Simulation summary

| compound | space group | case | functional | remark | result |
|---|---|---|---|---|---|
| ordered In0.25Ga0.75Sb | P3m1 | cadmium-on-indium substitution, substituted fraction x = 1/4 | HSE06 hybrid DFT | - | theoretical gap between the highest occupied and lowest unoccupied levels 0.000 eV |
| RbP2H3O6 | P-1 | selenium-on-phosphorus substitution (site 2 of 2), substituted fraction x = 1/4 | r2SCAN meta-GGA | - | doped-site bond distance d_avg, averaged over the 3 nearest neighbours 1.728 angstrom; relative change in mean atomic volume 5.047 % |
| H3OBr | R3m | 2D form, 3-layer-thick film | r²SCAN+D3(BJ) | doubtful | valence band maximum below the vacuum level 7.9 eV |
| Ruddlesden-Popper Ba2ZrO4 | I4/mmm | (100) surface, 10.4 Å film | r2SCAN meta-GGA | - | surface energy γ 1.0 J m-2 |
| ordered Mg0.75Zn0.25Pt | C2/m | indium-on-zinc substitution, substituted fraction x = 1/4 | r2SCAN meta-GGA | - | substitution energy 0.1 eV |
| Rb2YScS4 | - | film, in (11-20) orientation,, about 8 Å thick, with sodium in place of the outermost rubidium | DFT-LDA | - | valence band maximum below the vacuum level 4.6 eV |
| Li2MnF5 | C2/c | neutral fluorine-site vacancy (next to 3 Li and 1 Mn), 32-atom supercell | GGA-PBEsol | doubtful: the moment doesn't fit the electron count, so bands are partly filled on this k-mesh | total spin moment ms of the cell 0.788 Bohr magnetons; maximum local spin moment 4.008 Bohr magnetons |
| V4Co5Sb5 | I-4 | molybdenum-on-vanadium substitution, substituted fraction x = 1/8 | PET-OMat-S (machine-learned potential) | - | substitution energy 0.7 eV |
| Pt2NiCu3 | I41/amd | (001) surface, 16.5 Å film | HSE06 hybrid DFT | - | theoretical band-gap energy 0.0 eV |
| Y2CuTe | P21/m | - | HSE06 hybrid DFT | - | near-Fermi-level density of states (DOS, window half-width ≈ 0.4 eV) 0.518 states/eV per atom |
| dihafnium nitride (Hf2N) | Pnnm | (001) surface, 6.4 Å slab | LDA+SOC | doubtful: it includes the strain energy of another functional's geometry | surface energy γ 2.7 J m-2 |
| ordered CsRbAgP0.5As0.5 | Pm | - | MACE-MPA-0 (machine-learned potential) | - | G_Hill 7.71 GPa; VRH Young's modulus 20.24 GPa; maximum zone-centre phonon frequency ω_max of the modelled cell 279.9 cm^-1; mixing energy relative to Cs4Ag2PAs and Rb4Ag2PAs in the Amm2 structure 1.892 meV per atom; νH 0.312; polycrystalline longitudinal elastic wave velocity vl 2.495 km/s |
| Cs4Pb4I9Br3 | Pm | - | GGA-PBEsol | - | conduction-band effective mass 0.67 mₑ |
| BaNbP2O8 | C2/m | neutral oxygen-site vacancy (site 1 of 3), 36-atom supercell | rMS-RPBEl | - | near-Fermi-level density of states (DOS, window half-width ≈ 0.4 eV) 0.302 states/eV per atom |
| Cu2GaAlSe4 | I-42m | Zn substituting for Al, 1 in 5 | r2SCAN meta-GGA | - | substitution energy 0.8 eV |
| ZnInGe | P-1 | - | r2SCAN meta-GGA | doubtful: it relaxed to a cell whose proportions differ from the given one's by over 8% | near-Fermi-level density of states (DOS, window half-width ≈ 0.4 eV) 0.356 states/eV per atom |